Simulation summary

compound	space group	system	functional	remark	result
Zn₂GeVP₄	#82	-	PBEsol	-	magnetic moment 0.12 μB per atom
FeCoNi6	Pmm2	-	TPSS	-	computed band gap 0.00 eV
Mg₆Te₅Se	#12	-3.6% uniaxial deformation along [010]	LAK	-	hole mass (harmonic mean over directions) 0.373 m_e; energy relative to the unstrained cell 9.557 meV/atom; uniaxial stress, positive in tension -3.374 GPa
HgF	#139	-	HLE17	-	hole mass (harmonic mean over directions) 4.077 m_e
CoAg2Cu2	I4/mmm	-1% biaxial strain in the (001) plane	PBEsol	-	density of states within about 0.2 eV of the Fermi level 0.760 states/eV per atom; spin polarisation near the Fermi level -62.71 %; largest spin moment on one atom 1.503 μB; orbital moment of the most magnetic element 0.110 μB; energy relative to the unstrained cell 0.842 meV/atom; mean in-plane stress, positive in tension -0.757 GPa
Ga₅N₄Sb	#160	(0001) plane strained biaxially by +1%, remaining dimensions unchanged	GFN1-xTB (tight binding)	-	energy relative to the unstrained cell 2.050 meV/atom; mean in-plane stress, positive in tension 2.098 GPa
La₃FeInS₇	#173	-	SCAN+rVV10	not the ground state	magnetic moment 0.33 μB per atom
Ga₂AsPO₆	#160	-	MACE-MPA-0+D3(BJ) (machine-learned potential)	-	elastic constant C11 184.2 GPa; elastic constant C12 106.3 GPa; elastic constant C13 16.67 GPa; elastic constant C33 88.96 GPa; elastic constant C44 -5.46 GPa
La₃AgN₃	#123	-	PBEsol	-	computed band gap 0.00 eV
IrIn₄	#229	-	MS-B86bl	-	volume 24.3 Å³ per atom
GeSi₅	#21	(001) plane strained biaxially by -1.5%	Tersoff (force field)	-	volume 20.1 Å³ per atom
NiPt	#51	at 3 GPa	PBEsol	-	volume 12.7 Å³ per atom
MgCd₅ZnTe₇	#160	+2% uniaxial deformation along [112̄0]	r2SCAN	-	electron effective mass 0.11 electron masses
HgZnSeTe	#31	-	r2SCAN	-	volume 28.6 Å³ per atom
Cs₂FeBrF₆	#139	antiferromagnetic order between adjacent (001) planes	N12-SX	-	computed band gap 2.48 eV
RuFeCoGa	P-42m	-	PBEsol	-	magnetic moment 1.04 μB per atom